Rb2LiCrI6 (P-3m1, trigonal), (10-10) facet, 20.5 Å slab
functional: hybrid DFT (HSE06)
ionization energy: 5.9 eV

SrMg2O3 (Immm, orthorhombic), (010) facet, 6.2 Å slab
functional: r2SCAN+D3(BJ)-ATM
ionization energy: 4.1 eV

Pb3S2Te (C2/c, monoclinic), (010) facet, 13.0 Å slab
functional: hybrid DFT (HSE06)
ionization energy: 5.0 eV

CaB2C2 (I4/mcm, tetragonal), (100) facet, 8.0 Å slab
functional: hybrid DFT (HSE06)
ionization energy: 5.4 eV

HfSeHBr (R3m, rhombohedral), 2D sheet, 3L
functional: r2SCAN+D3(BJ)
remark: doubtful
ionization energy: 6.4 eV

MgI2 (P3m1, trigonal), 2D sheet, 1-layer
functional: r2SCAN+D3(BJ)
ionization energy: 6.7 eV

PbMn2Br6, 2D sheet
functional: hybrid DFT (HSE06)
ionization energy: 7.5 eV

ordered Zr0.5Ti0.5S2 (P2/m, monoclinic), 2D sheet, 2L
functional: BEEF-vdW
ionization energy: 6.5 eV

ZnPS3 (R-3, rhombohedral), 2D sheet, 1-layer
functional: DFT (LDA)
ionization energy: 6.1 eV

BeCd2O3 (Cmc21), (110) surface, 15.0 Å film
functional: DFT (r2SCAN)
ionization energy: 5.5 eV

ZrSnO4 (I-4m2, tetragonal), (100) facet, 7.9 Å slab
functional: HISS+SOC
ionization energy: 8.6 eV

SrLaGaO4 (I4mm, tetragonal), (100) facet, 9.6 Å slab
functional: hybrid DFT (HSE06)
ionization energy: 5.3 eV

RbScGeBr6 (P312, trigonal), (11-20) facet, 10.5 Å slab
functional: DFT (r2SCAN)
ionization energy: 6.5 eV

Cd2Zn3Se5 (R3m), (11-20) surface, 4.1 Å film
functional: WC
ionization energy: 6.0 eV

Rb2MnHgCl6 (Fm-3m, cubic), (100) facet, 7.2 Å slab
functional: HISS
remark: not the ground state; doubtful: the run may have ended in a false, metastable or unconverged electronic or spin state
ionization energy: 6.7 eV

HfZrSnS6 (R3, rhombohedral), 2D sheet, 3L
functional: TASK
ionization energy: 7.1 eV